{"formula": "free-standing HfO₂ slab (parent phase: tetragonal P42/nmc, orientation: (101), cation layers: 6)", "case": "indexed on a 3.6 × 3.6 × 5.2 Å cell, bare, doped with 1 Ta for Hf and 1 N for O per 45 Å² cell, dopants in the second cation layer", "xc": "PBEsol on r2SCAN+rVV10 geometries", "remark": "the same calculation in r2SCAN+rVV10 missed its lab check; includes the doped film's leaving its phase; the doped film is only metastable with the dopants in the middle", "segregation energy from the film's middle (negative if favorable) [eV per Ta]": -0.958}